First-principles data

## YFePd6 (P4/mmm), neutral Fe vacancy, 32-atom cell, from the pure elements
PBEsol results
E_f: 1.7 eV

## Mo2WTa (Immm)
EAM (force field) results
K_0: 259 GPa

## NiAs-type NiPo, neutral Po vacancy, supercell size: 32 atoms
r2SCAN results
average nearest-neighbor outward relaxation at the defect site: 0.117 angstrom
largest displacement of a host atom: 0.146 angstrom

## BiScCa2O6 (P21/c)
PBEsol results
remark: doubtful
hole effective mass (harmonic mean over directions): 2.003 m₀

## Pt3Ti5 (P-4m2), neutral Ti vacancy (6-fold site), supercell size: 32 atoms
r2SCAN results
DOS within ~0.4 eV of E_F: 0.809 states/eV per atom

## V2Sr3O8 (100) (C2), film 4.4 angstroms in thickness
PBEsol results
electron affinity χ: 1.7 eV

## ScIr2In (Fm-3m)
PBEsol results
remark: doubtful: the average over energy may be far from the value at the Fermi level itself, and can even change the other way
DOS within ~0.4 eV of E_F: 0.330 states/eV per atom

## W2Sc2C3 (C2/m)
PET-OMAD-S (machine-learned potential) results
minimum optical phonon frequency ω_min at the Γ point (imaginary modes negative): 124.0 cm⁻¹

## Ni3La4Sb8 (Fmm2), neutral Ni vacancy (site 1 of 2), supercell size: 30 atoms
r2SCAN results
average nearest-neighbor outward relaxation at the defect site: -0.021 angstrom
largest displacement of a host atom: 0.059 angstrom

## Cr2Y2CSi2 (100) (C2/m), film 12.8 angstroms in thickness
PBEsol results
DOS within ~0.2 eV of E_F: 0.650 states/eV per atom
spin polarisation in the vicinity of the Fermi level: 4.44 %
highest spin magnetic moment among all atomic sites: 2.251 μ_B

## Hf5Se7Te3 (P3m1), neutral Te vacancy (site 3 of 3), 45-atom cell, from the pure elements
HSE06+D3(BJ) results
remark: doubtful: it includes the strain energy of another functional's geometry
E_f: 3.6 eV

## Al3In5Sb8 (Cm), neutral Sb vacancy (site 6 of 8), 48-atom host supercell, chemical potentials taken from the elemental phases
PBEsol results
remark: doubtful
E_f: 1.9 eV

## Cu3SbS4 (Pmn21), substitutional Pb impurity at the Cu site (site 1 of 2), 1 out of 12
r2SCAN results
a-axis lattice constant: 7.708 angstrom
lattice constant b: 6.602 angstrom
unit-cell parameter c: 6.375 angstrom
average nearest-neighbor distance at the 4-coordinate dopant site: 2.818 angstrom
relative change in mean atomic volume: 4.771 %

## MgCdHf2Ti2O10 (Cm)
r2SCAN results
median energy of optical transitions: 7.782 eV
enthalpy of mixing ΔH_mix from the Cmc21 end members MgHfTiO5 and CdHfTiO5: 4.331 meV per atom

## Cu3Au-type Ir3Ti, substitutional W impurity at the Ir site, 1 out of 24
r²SCAN+SOC results
remark: doubtful: it includes the strain energy of another functional's geometry
substitutional energy: 1.1 eV

## Ag4Hg2Sn2SeS7 (P1)
SevenNet-0 (machine-learned potential) results
volume per atom: 26 Å^3/atom

## SnSbTe3 (P21/m), substitutional Si impurity at the Sb site, 1 out of 8
BEEF-vdW results
DOS within ~0.4 eV of E_F: 0.481 states/eV per atom

## Sn3Ru8FeSc6 (Cm), intermediate pair
r²SCAN+rVV10 results
remark: doubtful: it includes the strain energy of another functional's geometry
pair interaction energy (negative = attractive): 0.026 eV

## Co4Mn3Si (I4/mmm), substitutional Al impurity at the Si site, 1 out of 4
r²SCAN+rVV10 results
substitutional energy: 0.6 eV

## Cd3Mg2S2Te3 (I-4m2)
PBEsol results
volume per atom: 30 Å^3/atom

## hexagonal LiO (P63/mmc), substitutional Ag impurity at the Li site (site 2 of 2), 1 out of 16
r2SCAN results
substitutional energy: 6.0 eV

## HfFeP (Pnma), C substituting for P, 1 in 8
r2SCAN results
a-axis lattice constant: 6.154 angstrom
lattice constant b: 3.676 angstrom
unit-cell parameter c: 6.967 angstrom
average nearest-neighbor distance at the 9-coordinate dopant site: 2.398 angstrom
relative change in mean atomic volume: -2.126 %

## PdTaTe5 (Cmcm)
rev-vdW-DF2 results
DOS within ~0.4 eV of E_F: 0.339 states/eV per atom

## ScY2Ge2 (100) (P4/mbm), film 10.9 angstroms in thickness
LDA results
DOS within ~0.2 eV of E_F: 0.928 states/eV per atom

## Cu2ZnO3 (Pmmn), (100) surface, 5.9 Å film
r2SCAN results
mean nearest-neighbor separation: 1.886 angstrom
slab thickness between the outermost nuclei: 4.041 angstrom
shortest nearest-neighbor distance: 1.828 angstrom

## GdRbO2 (R-3m)
PBEsol results
highest spin magnetic moment among all atomic sites: 6.859 μ_B

## NiTaSi (11-20) (R-3m), film 5.8 angstroms in thickness
HSE06 results
calculated band-gap energy: 0.0 eV

## RhCo3TiMg3 (I212121)
PBEsol results
formation enthalpy: -0.1 eV per atom

## Bi2Ru6Ti4SbAs (Cm)
HSE06 results
formation enthalpy: -0.6 eV per atom

## Pd3Se8 (R-3), Fe substituting for Pd, 1 in 9
PBEsol results
remark: doubtful: the cells may differ in a second way, such as a distortion that only some of them made, so their differences needn't come from the stated change
DOS within ~0.4 eV of E_F: 0.556 states/eV per atom

## Mg3PdAl3Ge2 (P-62m)
HSE06 results
formation enthalpy: -0.4 eV per atom

## Al5Co2 (P63/mmc), substitutional In impurity at the Al site (next to 10 Al and 3 Co), 1 out of 20
vdW-DF results
DOS within ~0.4 eV of E_F: 0.292 states/eV per atom